Task: estimate the DFT-r2SCAN result for an In atom (neighbours O at 2.10, 2.15, 2.16, 2.19, 2.36 and 2.36 Å; nearest metal In at 3.12 Å; 4.72 Å from the defect) at an O vacancy holding one H (charge 0; as H on metal; the missing O was bonded to 4 In; nearest metals In at 1.9 Å, In at 2.0 Å, In at 2.4 Å, In at 3.8 Å and In at 3.8 Å) in amorphous oxide of In and Ga in the atomic ratio 3:1 (remark: not checked against measurements; a learned potential made the glass; it may ionize in a larger cell; this method's Ga and In couplings were 30 to 70% too small in two measured radicals; the isotropic part lacks core polarization; this form is never the stable one in HSE06).
Answer: a_iso(¹¹⁵In) 163 MHz, ¹¹⁵In A-tensor principal value (smallest by absolute value) 161 MHz, ¹¹⁵In hyperfine coupling tensor principal component (intermediate in magnitude) 161 MHz and principal ¹¹⁵In hyperfine coupling constant of greatest magnitude 168 MHz

Q: What does DD-r2SCAN give for a nitrogen-on-gallium antisite defect in hexagonal gallium(III) nitride (μ_tot(q = -1) = 1 μB, μ_tot(q = -2) = 2 μB) (remark: the spin is unsure)?
A: The (2−/−) thermodynamic transition level above the valence band edge is 2.77 eV and the (2−/−) thermodynamic transition level below the conduction band edge is 0.92 eV.

Q: What does LAK on r2SCAN geometries give for a Ga atom (bonded to 4 O; 3.75 Å from the defect) at an O vacancy (charge +2; the missing O was bonded to 3 In and 1 Ga; nearest metals In at 2.0 Å, In at 2.2 Å, Ga at 2.8 Å, In at 2.8 Å and In at 3.5 Å) in amorphous InGaZnO4 cooled from the melt at 270 K/ps (remark: such values missed their lab check; a learned potential made the glass; the structure isn't a minimum in HSE06; includes a lasting rearrangement of the glass)?
A: The ⁷¹Ga quadrupole coupling C_Q (eQV_zz/h) is -8.8 MHz.

Q: What does rev-vdW-DF2 give for Ti(CH3)Cl2(a) → Ti(CH3)Cl(a) + Cl(a) on the Si-terminated (111) face of TiSi2, Strukturbericht C54 (remark: this method missed its lab check; a pose that displaces a surface atom is lower)?
A: The activation barrier relative to the adsorbed reactant is 0.30 eV.

Task: estimate the DFT-r2SCAN result for HfO2 (hafnia) [P2_1/c] (tensile loading ∥ [001], lateral and shear stresses relaxed, baddeleyite structure, a < b < c, monoclinic angle β = 100°) (remark: on a coarse k-mesh that may miss the band edges).
Answer: band gap at the r2SCAN maximum stress 4.83 eV

Task: estimate the harmonic transition-state theory on r2SCAN+rVV10//rev-vdW-DF2 result for the reaction H2* → 2 H* on Rh(211) precovered with 15.0 H per nm² (1.07 nm² cell) (remark: the same calculation in rev-vdW-DF2 missed its lab check on clean surfaces' barriers; a pose with a barely broken bond is lower; an adsorbed state may be short-lived; only a state on top of the layer, and a chemisorbed one may have been missed; it may split as it lands; getting through the layer probably has a higher barrier; the slab's lower magnetic state isn't used).
Answer: base-10 logarithm of the forward reaction rate constant in s⁻¹ at 200 °C 12.9, base-10 logarithm of the forward reaction rate constant in s⁻¹ at 300 °C 12.3 and base-10 logarithm of the forward reaction rate constant in s⁻¹ at 400 °C 11.9

Task: estimate the PBE0-D3(BJ)//ωB97X-D3(BJ) result for the pre-reaction complex of the gas-phase oxidative addition Ru(CO)3 + CH4 → RuH(CH3)(CO)3 (calculated as a singlet) (remark: not checked against measurements).
Answer: H_rel (298 K, separated reactants as zero) -55.0 kJ mol⁻¹

Q: What does RPBE on rescaled r2SCAN geometries give for a freestanding (111) thin film (t = 1.84 nm) of CoSi2 (cobalt disilicide) [Fm-3m] (atomic layers: 18, termination: Si on Co (both surfaces), as-cut outer layer spacing: 0.77 Å, adsorbate: O (ordered, top surface), coverage: 8.2 atoms/nm²)?
A: The density of states at the Fermi energy per conductor atom is 0.459 states/(eV atom).

Task: estimate the PBE0-D3(BJ) result for the gas-phase reaction GaF3 + NH3 → GaF2(NH2) + HF (remark: not checked against measurements).
Answer: ΔH_rxn at 298 K 16.3 kJ mol⁻¹ and reaction entropy at a temperature of 298 K and a pressure of 1 bar 3 J/(mol K)

Task: estimate the HISS result for interstitial Nb in diamond cubic Si [Fd-3m] (net spin 1 μB at charge 0 and 0 μB at charge -1).
Answer: ΔQ (0/-1) 1.00 amu^½ Å and maximum ionic displacement between the 0 and -1 charge states 0.07 Å

Q: What does LC-ωPBE-D3(BJ)/SMD//B3LYP-D4 give for the aqueous Si etch reaction in which HF aided by acetic acid cleaves the Si-Si bond of the model cluster SiH(SiH3)2-SiH3 (3 additional explicit water molecules, 1 M preassociated etchant, associative pathway) (remark: this method missed its lab check)?
A: The ΔG of the reactant complex vs. separated reactants (25 °C) is 30.6 kJ mol⁻¹, the Gibbs free energy of the first transition state (Si-F bond formation and 3 H transfers) relative to the separated reactants at 25 °C is 99.6 kJ mol⁻¹, the free energy of the adduct intermediate relative to the isolated reactants at 25 °C is 91.0 kJ mol⁻¹, the ΔG‡ measured from the separated reactants at 25 °C (TS2: Si–Si scission and H transfer) is 137.6 kJ mol⁻¹ and the Gibbs free energy change from the separated reactants to the product complex at 25 °C is -28.8 kJ mol⁻¹.

Task: estimate the RPBE on rescaled r2SCAN geometries result for iodine in an interstitial position in W (tungsten) [Im-3m] (preferred site, I adjacent to 9 W, host W shifted off lattice positions, I from HI with H2 evolution) (remark: not checked against measurements; the small cell strains the interstitial, raising its energy).
Answer: heat of solution without zero-point correction 14.15 eV and solution energy including r2SCAN zero-point energy 14.19 eV

Q: What does HSE06-D3(BJ) on r2SCAN+rVV10 geometries give for anti-aligned bilayer SnS2 under interlayer sliding (initial stacking AbC AcB, final stacking AbC BaC) (ε_xx = ε_yy = -4%, atomic planes listed from the bottom, A/B/C for anions and a/b/c for cations) (remark: not checked against measurements)?
A: The change in the electrostatic potential step (top vacuum minus bottom vacuum) is 4.9 mV and the switchable 2D sheet polarization (half the size of the change in dipole per area normal to the plane) is 0.022 pC/m.

Q: What does RPBE//rev-vdW-DF2 give for Si(CH3)2(OC(CH3)(CHC(CH3)(O)))* → acac* + Si(CH3)2* on Co(0001) (acac: acetylacetonate)?
A: The activation barrier relative to the adsorbed reactant is 0.81 eV.

Task: estimate the optB88-vdW//rev-vdW-DF2 result for O2 adsorbed on C2H5-precovered Ru(0001) with 2.9 C2H5 per nm² (surface cell area 1.02 nm²) (remark: the same calculation in rev-vdW-DF2 missed its lab check on clean surfaces; an adsorbed state may be short-lived; it may split as it lands; the search may have missed a lower arrangement of the layer).
Answer: E_ads (negative if bound) -2.33 eV

Q: What does LAK on r2SCAN geometries give for a Zn atom (neighbours O at 1.99, 2.05, 2.06 and 2.08 Å; H at 1.60 Å; nearest metal Ga at 2.79 Å; 1.6 Å from the defect) at interstitial H (charge 0; as H on metal; nearest metals Zn at 1.6 Å, Ga at 2.6 Å, Zn at 3.2 Å, Ga at 3.4 Å and In at 3.4 Å) in amorphous In-Ga-Zn oxide (In:Ga:Zn = 1:2:1) (remark: a learned potential made the glass; the structure isn't a minimum in HSE06; this form is never the stable one in HSE06)?
A: The s-projected atomic spin population (PAW sphere) is -0.009 electrons, the l = 1 projected spin population in the atom's PAW augmentation sphere is 0.022 electrons and the d-projected spin population within the atomic PAW sphere is 0.111 electrons.

Task: estimate the transition-state theory on optB88-vdW//r2SCAN+rVV10 result for the reaction Hf(NMe2)4 → C8H23HfN4* + H* (by C-H scission, on the surface's metal atoms; Hf(NMe2)4 = tetrakis(dimethylamido)hafnium) at a full inhibitor layer of bis(dimethylamino)dimethylsilane (bound by SiMe2(NMe2)2 → SiC4H12N* + C2H6N*; 1.1 per nm²), less one molecule per cell, on pristine TiN(100) (surface cell area 1.78 nm², p = 10 Pa) (remark: not checked against measurements; with estimated vibrations).
Answer: Arrhenius activation energy of the surface reaction starting from the adsorbed state at 250 °C 2.48 eV, log10 of the surface reaction rate constant relative to the adsorbed state, k in s⁻¹, T = 250 °C -10.8 and decadic logarithm of the reaction probability per incident molecule at 250 °C -7.0

Task: estimate the scalar-relativistic r2SCAN result for a neutral Be atom interacting with a neutral Se atom in vacuum (lowest-energy state found, μ > 0 for Se(δ+) polarity).
Answer: μ at 0.1 Å separation 1.04 D, μ at 0.125 Å separation 1.59 D, μ at 0.15 Å separation 1.67 D, μ at 0.2 Å separation 2.54 D, μ at 0.25 Å separation 3.48 D and μ at 0.3 Å separation 4.21 D

Q: What does ωB97M(2)//PBE0-D3(BJ) give for the gas-phase reaction Ru(dmbd)(CO)3 → Ru(CO)3 + dmbd (dmbd: 2,3-dimethylbutadiene) (remark: not checked against measurements)?
A: The Δ_rH(298 K) is 311.2 kJ mol⁻¹.

Q: What does r2SCAN with HSE06 band edges give for ruthenium in an interstitial position in ScAl7N8 [Cm] (ordered phase of the alloy) (remark: a lower state may be missing; an unsure finite-size correction; such peaks were too low in GaN)?
A: The luminescence peak if a centre of charge +1 captures a hole radiatively is 1.83 eV.

Task: estimate the ωB97M-V//ωB97X-D3(BJ) result for the gas-phase dissociative ionization e⁻ + ZnMe(SH) → ZnMe⁺ + SH + 2 e⁻ (remark: not checked against measurements).
Answer: thermodynamic threshold (T = 0 K) 10.97 eV

Task: estimate the HSE06 ΔSCF on r2SCAN geometries result for interstitial Ir in alpha-quartz SiO2 [P3221] (charge -1, atom: O with 2 Si at 1.77 Å and 1 Ir at 2.05 Å, 2.0 Å from the defect) (remark: such values missed their lab check).
Answer: O 1s core-level shift relative to the perfect crystal -2.24 eV

Q: What does DFT-r2SCAN give for a W(110)/a-Al2O3/W(110) stack (IF2) (remark: one small model of the interface)?
A: The W-Al bonds per unit interface area, from electrode W to oxide Al is 8.8 per nm², the average W-Al bond length at the electrode/oxide interface, from electrode to oxide is 2.79 Å, the W-O bonds per unit interface area, from electrode W to oxide O is 13.2 per nm² and the average W-O bond length at the electrode/oxide interface, from electrode to oxide is 2.18 Å.

Q: What does PW6B95-D3(BJ)//ωB97X-D3(BJ) give for the gas-phase protolysis MoH2Cp2 + HCl → MoH2CpCl + CpH (remark: the same calculation in ωB97M-V missed its lab check on transition metals' reaction enthalpies)?
A: The Δ_rH(298 K) is 130.9 kJ mol⁻¹.